Simulation summary

## vacancy-compensated Cr-doped HfO2 (monoclinic, P21/c) with 18.8% Cr on cation sites and 4.69% vacancies on O sites, 0 GPa, Hf26Cr6O61 quasirandom supercell, single configuration
r2SCAN results
mean static permittivity (at fixed strain): 17.2
lowest principal static permittivity (at fixed strain): 14.9
middle principal static permittivity (at fixed strain): 17.9
highest principal static permittivity (at fixed strain): 18.7

## tetragonal-phase HfO2 (P42/nmc) with substitutional nitrogen on 3.12% of the anion sublattice and 1.56% of oxygen sites left empty as compensating vacancies, relaxed lattice, Hf32O61N2 simulation cell
PBEsol results
remark: the same calculation in r2SCAN+rVV10 missed its lab check; the tetragonal cell is distorted, and is tetragonal only on average; linear only in small fields; the atoms moved further after the cell was relaxed, which leaves some stress
mean static permittivity (at fixed strain): 46.2
lowest principal static permittivity (at fixed strain): 20.3
middle principal static permittivity (at fixed strain): 42.5
highest principal static permittivity (at fixed strain): 75.9

## Si-doped, O-deficient polar orthorhombic Pca2_1 ZrO2 with Si on 6.25% of cation sites and uncompensated vacancies on 1.56% of O sites, 0 GPa, Zr30Si2O63 quasirandom supercell, single configuration
LDA results
remark: not checked against measurements
mean static permittivity (at fixed strain): 24.9
mean optical permittivity: 5.74
static permittivity along the long axis a (at fixed strain): 20.0
static permittivity along b (at fixed strain): 26.8
static permittivity along the polar axis c (at fixed strain): 27.8

## (Y, F) co-doped rutile TiO2 with 1 Y replacing Ti and 1 F replacing O in 8 formula units, most stable arrangement identified, unstressed, Cm (No. 8), ideal rutile frame with a ≤ b, mechanically clamped monodomain at 0 K
LDA results
remark: the same calculation in r2SCAN+rVV10 missed its lab check; undoped rutile TiO2 comes out much too soft
mean static permittivity: 65.4
static permittivity along a: 66.4
static permittivity along b: 66.4
static permittivity along c: 63.5

## tetragonal (P42/nmc) ZrO2 with Sc on 6.25% of the cation sites and compensating vacancies on 1.56% of the O sites, clamped to the polar phase's (111) plane at +2% biaxial strain, in its own lowest orientation, one quasi-random Zr30Sc2O63 cell
r²SCAN+rVV10 results
remark: this method missed its lab check; the tetragonal cell is distorted, and is tetragonal only on average
mean static permittivity (at fixed strain): 33.7
static permittivity normal to the film (at fixed strain, with its fourfold axis at about 55° to the film's normal): 27.6
lowest principal static permittivity (at fixed strain): 19.8
middle principal static permittivity (at fixed strain): 34.1
highest principal static permittivity (at fixed strain): 47.1

## (Y, Nb)-codoped t-ZrO2 (P42/nmc) with dopants on 6.25% and 6.25% of cation sites, respectively, 0 GPa, Zr28Y2Nb2O64 quasirandom supercell, single configuration
HSE06 results
remark: the same calculation in r2SCAN+rVV10 missed its lab check
mean static permittivity (at fixed strain): 46.2
lowest principal static permittivity (at fixed strain): 20.3
middle principal static permittivity (at fixed strain): 55.6
highest principal static permittivity (at fixed strain): 62.8

## Hf0.5Zr0.5O2 in the tetragonal P42/nmc structure with Ca replacing 3.12% of the cations, charge-balanced by vacancies on 1.56% of the O sites, 0 GPa, Zr16Hf15CaO63 quasirandom supercell, single configuration
r²SCAN+rVV10 results
remark: this method missed its lab check
mean static permittivity (at fixed strain): 56.0
lowest principal static permittivity (at fixed strain): 19.5
middle principal static permittivity (at fixed strain): 63.4
highest principal static permittivity (at fixed strain): 84.9

## polar orthorhombic (Pca21) HfO2 with N on 1.56% of the anion sites and F on 1.56% of the anion sites, relaxed lattice, Hf32O62NF simulation cell
LDA results
mean static permittivity (at fixed strain): 20.9
static permittivity along the long axis a (at fixed strain): 18.9
static permittivity along b (at fixed strain): 22.9
static permittivity along the polar axis c (at fixed strain): 21.0

## vacancy-compensated Bi-doped Hf0.5Zr0.5O2 (monoclinic, P21/c) with 12.5% Bi on cation sites and 3.12% vacancies on O sites, 0 GPa, Hf14Zr14Bi4O62 quasirandom supercell, single configuration
r2SCAN results
mean static permittivity (at fixed strain): 21.4
lowest principal static permittivity (at fixed strain): 17.7
middle principal static permittivity (at fixed strain): 21.7
highest principal static permittivity (at fixed strain): 24.9

## ZrO2 in the tetragonal P42/nmc structure with Gd replacing 12.5% of the cations, charge-balanced by vacancies on 3.12% of the O sites, epitaxially strained to the (001) plane of the polar phase at -2% biaxial strain, in its own lowest-energy orientation, single Zr28Gd4O62 SQS
PBEsol results
remark: the same calculation in r2SCAN+rVV10 missed its lab check
mean static permittivity (at fixed strain): 37.5
static permittivity normal to the film (at fixed strain, with its fourfold axis along the film's normal): 27.5
lowest principal static permittivity (at fixed strain): 27.3
middle principal static permittivity (at fixed strain): 38.3
highest principal static permittivity (at fixed strain): 47.0

## Ti-site-substituted CaTiO3 in the perovskite structure (1 Zr per 8 f.u.), stress-free, space group P1, pseudocubic axes a ≤ b ≤ c, single domain at 0 K and fixed strain
LDA results
remark: the same calculation in r2SCAN+rVV10 missed its lab check; the cell is polar, so this may be a frozen ferroelectric's response; r2SCAN+rVV10 overestimates undoped CaTiO3's permittivity
mean static permittivity: 183
static permittivity along a: 182
static permittivity along b: 224
static permittivity along c: 142

## m-Hf0.5Zr0.5O2 (P21/c), epitaxially strained to the (011) plane of the polar phase at +2% biaxial strain, in its own lowest-energy orientation, single Hf16Zr16O64 SQS
LDA results
remark: not checked against measurements
mean static permittivity (at fixed strain): 20.3
static permittivity normal to the film (at fixed strain, with its long axis at about 45° to the film's normal, its twofold axis in the film's plane and the normal within its obtuse angle): 21.6
mean optical permittivity: 5.38
lowest principal static permittivity (at fixed strain): 18.2
middle principal static permittivity (at fixed strain): 20.7
highest principal static permittivity (at fixed strain): 22.0

## ZrO2 in the tetragonal P42/nmc structure with Mg replacing 6.25% of the cations, charge-balanced by vacancies on 3.12% of the O sites, epitaxially strained to the (111) plane of the polar phase at 0% biaxial strain, in its own lowest-energy orientation, single Zr30Mg2O62 SQS
r2SCAN results
remark: the same calculation in r2SCAN+rVV10 missed its lab check
mean static permittivity (at fixed strain): 38.4
static permittivity normal to the film (at fixed strain, with its fourfold axis at about 55° to the film's normal): 38.5
lowest principal static permittivity (at fixed strain): 20.7
middle principal static permittivity (at fixed strain): 42.8
highest principal static permittivity (at fixed strain): 51.6

## Si-doped polar orthorhombic ZrO2 (Pca2₁) with Si on 6.25% of cation sites, (111) film, -1% biaxial strain, one Zr30Si2O64 SQS
r2SCAN results
remark: not checked against measurements; the polar phase is strongly distorted
mean static permittivity (at fixed strain): 27.9
static permittivity normal to the film (at fixed strain): 29.0
mean optical permittivity: 4.90
static permittivity along the long axis a (at fixed strain): 19.7
static permittivity along b (at fixed strain): 30.0
static permittivity along the polar axis c (at fixed strain): 34.2

## anatase TiO2 co-doped with 1 W on Ti and 2 N on O sites per 8 formula units, lowest-energy config. found, zero-stress cell, s.g. Cm, ideal-anatase axes a ≤ b, monodomain, const. strain, 0 K
r²SCAN+rVV10 with PBEsol's Born charges and ε∞ results
remark: this method missed its lab check
mean static permittivity: 44.9
static permittivity along a: 50.8
static permittivity along b: 56.1
static permittivity along c: 27.9

## vacancy-compensated Nd-doped ZrO2 (monoclinic, P21/c) with 18.8% Nd on cation sites and 4.69% vacancies on O sites, 0 GPa, Zr26Nd6O61 quasirandom supercell, single configuration
LDA results
mean static permittivity (at fixed strain): 20.3
lowest principal static permittivity (at fixed strain): 17.9
middle principal static permittivity (at fixed strain): 20.5
highest principal static permittivity (at fixed strain): 22.4